First-principles data

r2SCAN+rVV10 predicts that CaBi2Te4 (space group R-3m) has a crystal density of 6.65 g/cm^3, a decomposition energy (negative if stable) of 24 meV/atom and an E_coh per atom of 3.17 eV per atom.
DFT (r2SCAN) predicts that Pt2Ge (space group I4/mmm) has a crystal density of 15.41 g/cm^3, a decomposition energy (negative if stable) of -34 meV/atom, an E_coh per atom of 5.49 eV per atom and a DOS at the Fermi level of 0.25 per eV per atom.
DFT (r2SCAN) predicts that Mn2Pt5Al (space group No. 65) has a crystal density of 15.59 g/cm^3, a decomposition energy (negative if stable) of -13 meV/atom, an E_coh per atom of 5.56 eV per atom and a DOS at the Fermi level of 0.24 per eV per atom.
DFT (r2SCAN) predicts that Ba8La4O11N (space group No. 25) has a crystal density of 6.46 g/cm^3, an E_coh per atom of 5.57 eV per atom and a DOS at the Fermi level of 0.238 per eV per atom.
r2SCAN+rVV10 predicts that Sc5Se4S (space group No. 166) has a crystal density of 4.85 g/cm^3, a decomposition energy (negative if stable) of 45 meV/atom, an E_coh per atom of 5.39 eV per atom and a DOS at the Fermi level of 0.61 per eV per atom.
r2SCAN+rVV10 predicts that K2SrNb2O7 (space group No. 139) has a crystal density of 4.51 g/cm^3, a decomposition energy (negative if stable) of -34 meV/atom and an E_coh per atom of 6.02 eV per atom.
DFT-PBEsol gives Li5As4 (space group No. 12) a crystal density of 3.56 g/cm^3, a decomposition energy (negative if stable) of 19 meV/atom and a DOS at the Fermi level of 0.17 per eV per atom.
DFT (r2SCAN) gives Mg3RhIn (space group No. 63) a crystal density of 4.95 g/cm^3, a decomposition energy (negative if stable) of -35 meV/atom, an E_coh per atom of 2.97 eV per atom and a DOS at the Fermi level of 0.32 per eV per atom.
DFT (r2SCAN) gives BaSrO2 (space group No. 166) a crystal density of 5.51 g/cm^3 and a decomposition energy (negative if stable) of 29 meV/atom.
DFT (r2SCAN) predicts that Cr3Al2B2 (space group Cmmm) has a crystal density of 5.08 g/cm^3, a decomposition energy (negative if stable) of 11 meV/atom, an E_coh per atom of 4.62 eV per atom and a DOS at the Fermi level of 0.40 per eV per atom.
r2SCAN+rVV10 gives Bi3TaO7 (space group No. 20) a crystal density of 9.44 g/cm^3, a decomposition energy (negative if stable) of 20 meV/atom and an E_coh per atom of 5.22 eV per atom. When Bi3TaO7 (phase not stated) is measured, the density is 9.327 g/cm³ (from XRD lattice parameters).
r2SCAN+rVV10 gives half-Heusler HfCoBi a crystal density of 12.89 g/cm^3, a decomposition energy (negative if stable) of -66 meV/atom and an E_coh per atom of 5.08 eV per atom.
r2SCAN+rVV10 predicts that Y2NiIn2Sn4 (space group No. 65) has a crystal density of 7.30 g/cm^3, a decomposition energy (negative if stable) of 21 meV/atom, an E_coh per atom of 4.16 eV per atom and a DOS at the Fermi level of 0.42 per eV per atom.
DFT (r2SCAN) gives NaCl-type CaSe a crystal density of 3.79 g/cm^3, a decomposition energy (negative if stable) of -388 meV/atom and an E_coh per atom of 4.64 eV per atom. Experiment gives CaSe (Fm-3m) a density of 3.806 g/cm³ and a cohesive energy of 191 kcal/mol, or 4.14 eV per atom (298 K).
DFT (r2SCAN) predicts that SmHfF7 (space group No. 4) has a crystal density of 5.31 g/cm^3 and a decomposition energy (negative if stable) of 21 meV/atom.
DFT (r2SCAN) predicts that Mo32C15 (space group No. 3) (spin-unpolarized) has a crystal density of 9.14 g/cm^3, an E_coh per atom of 6.38 eV per atom and a DOS at the Fermi level of 0.509 per eV per atom.